DFT results

Task: estimate the HSE06 ΔSCF on r2SCAN+rVV10 geometries result for a C atom (in C5H8O2; bonded to H and 2 C) of reacted acetylacetone (enol) (inserted into a surface Si-Si bond) on Si(100)-(2×1):H,OH with one of each on every dimer and all OH along the same edge of the row (θ = 0.85 nm⁻²) (remark: other products may be lower).
Answer: C 1s BE (vs. E_vac of the adsorbate-free surface, one-point calibration to experiment) 288.66 eV

Q: What does HSE06 ΔSCF on r2SCAN+rVV10 geometries give for a C atom (in CH3; bonded to 3 H, and to Si of the surface) of reacted SiMe3(NMe2) (split into C4H11NSi (on N and Si), H (on N) and CH3 (on Si)) on clean β-Si₃N₄(0001) slab (θ = 0.67 nm⁻²) (remark: its lab check passed, but had no case like this; the surface is metastable, as it has a lower form; other products may be lower)?
A: The C 1s BE (vs. E_vac of the adsorbate-free surface, one-point calibration to experiment) is 289.14 eV.

Task: estimate the r2SCAN ΔSCF on r2SCAN+rVV10 geometries result for a C atom (in C2H5Zn; bonded to 3 H and C) of reacted ZnEt2 (split into C2H5Zn (on Ir) and C2H5 (on Ir)) on Ir(111) (clean surface) (θ = 0.98 nm⁻²) (remark: its lab check passed, but had no case like this; other products may be lower).
Answer: C 1s BE (vs. EF, one-point calibration to experiment) 283.69 eV

Task: estimate the PBEsol ΔSCF on r2SCAN+rVV10 geometries result for a C atom (bonded to 3 H and Al; one of 2 alike) of intact adsorbed AlMe2Cl on Ru(0001) surface with a 1/4 ML p(2×2) oxygen adlayer in hcp hollow sites (θ = 0.99 nm⁻²) (remark: its lab check passed, but had no case like this).
Answer: C 1s BE (vs. EF, one-point calibration to experiment) 282.83 eV